Computed values

| Formula | Symmetry | Case | Functional | Remark | net spin moment [μ_B/atom] |
|---|---|---|---|---|---|
| MgAgAs-type TmAuSn | - | - | GGA-PBEsol | - | 0.51 |
| Co2PtNi2 (10-11) surface | R-3m, #166 | 6.7 Å thick film | DFT-LDA | - | 1.07 |
| VFe2Pt6 | Fmmm | - | GGA-PBEsol | doubtful | 0.59 |
| orthorhombic perovskite terbium cobaltite | - | - | HSE | - | 1.20 |
| FePt4Ni4 (100) surface | I4/mmm, #139 | 7.8 Å thick film | r²SCAN | - | 0.92 |
| wolframite-type FeMoO4 | P2/c | (001) surface, 7.3 Å film | GGA-PBEsol | - | 0.67 |
| Rh2CoAl | Fm-3m | - | r²SCAN | - | 0.74 |
| Ti2Co | I4/mmm, #139 | - | HSE | - | 0.18 |
| Ba3SrNi2O8 | Amm2, #38 | - | GGA-PBEsol | - | 0.08 |
| Sr2IrCuO6 | I4/m, #87 | - | HSE | not the ground state | 0.40 |
| L12 CrPt3 | Pm-3m | (311) surface, 7.0 Å film | r²SCAN | - | 0.79 |
| Pt4Ni4Ga | - | (100) thin film, with a thickness of about 8 Å, orientation given in the ordered crystal's own axes | DFT-LDA | doubtful | 0.30 |